Computed values

At the PBEsol level, the band of the O-H stretch of hydrogen-bonded OH bonded to Si (one mode per cell) at the reacting site after the step O-HfI3* + NH3 → O-HfI2(NH2)* + HI (earlier: HfI4 binds at O-H and loses I as HI) on (101) surface of α-cristobalite SiO2 with 4.9 Q³ silanols/nm² (computational cell 1.6 nm² in area) (remark: such values missed their lab check in r2SCAN+rVV10; another conformer than in r2SCAN+rVV10; the product may have lower forms) shows a harmonic wavenumber of 2771 cm-1.
At the r2SCAN+rVV10 level, the band of the antisymmetric Hf-O stretch of O bonded to three Hf and Mo (one mode per cell) at the reacting site after the step O-MoO2Cl* + H2O → O-MoO2(OH)* + HCl (earlier: MoO2Cl2 binds at O-H and loses Cl as HCl) on hydroxylated monoclinic HfO2(-111) slab carrying 2.3 bridging and 2.3 terminal OH groups per square nanometer (computational cell 1.3 nm² in area) (remark: such values missed their lab check in r2SCAN+rVV10; the product may have lower forms; less sure, as it couples to atoms that were held) shows a harmonic wavenumber of 583 cm-1 and a harmonic wavenumber with D in place of H of 582 cm-1.
At the r2SCAN+rVV10 level, the band of the Si-N stretch of NH2 bonded to Si (mixed with the motion of the slab's own bonds; 6 modes per cell) on amorphous Si3N4 with 4.3 NH2/nm² and 4.3 NH/nm² (computational cell 1.2 nm² in area) (remark: such values missed their lab check in r2SCAN+rVV10; one small patch, and a learned potential made the glass) shows a harmonic wavenumber (intensity-weighted mean) of 805 cm-1 and a harmonic wavenumber with D in place of H of 743 cm-1.
At the r2SCAN level, the boron–carbon complex (B(Si)–C(Si)) in 3C-silicon carbide (3C polytype, charge 0, Cs symmetry, local vibrational mode: the 6th highest of 6, mostly of atoms other than the defect's C and B, in a phonon gap) (remark: its lab check passed, but had no case like this) shows a harmonic wavenumber of 662 cm-1 and a harmonic wavenumber (¹³C in place of ¹²C at the defect's C) of 661 cm-1.
At the rev-vdW-DF2 level, the band of the umbrella of GeH3 bonded to Ge (one mode per cell) at the reacting site after the step Ge2H6(g) → Ge2H5* + H* (at two bonded surface atoms (bare Si and bare Si)) on otherwise H-terminated Si(110) (computational cell 1.3 nm² in area) (remark: the product may have lower forms) shows a harmonic wavenumber of 758 cm-1.
According to rev-vdW-DF2, the band of the rock of CH3 bonded to Al (mixed with the rock of CH3 bonded to Al and Ru; Al-C stretch of CH3 bonded to Al; the higher in wavenumber of 2 such; one mode per cell) at the reacting site after the step AlMe3 → AlMe2* + Me* on ruthenium(0001) carrying a quarter monolayer of oxygen in hcp hollows, (2×2) (computational cell 1.0 nm² in area) (remark: such values missed their lab check in r2SCAN+rVV10; the product may have lower forms) has a harmonic wavenumber of 686 cm-1.
At the HSE06 at r2SCAN's lattice level, the phosphorus–vacancy complex (P(N)–V(N)) in wurtzite gallium nitride (charge 0, Cs symmetry, local vibrational mode: the 2nd highest of 3, mainly a stretch of Ga-P, in a phonon gap) (remark: its lab check passed, but had no case like this) shows a harmonic wavenumber of 449 cm-1.
At the PBEsol at r2SCAN's lattice level, the nitrogen–vacancy complex (N(O)–V(O)) in wurtzite zinc oxide (charge +1, Cs symmetry, local vibrational mode: the highest of 3 found about its light atoms) (remark: its lab check passed, but had no case like this) shows a harmonic wavenumber of 688 cm-1.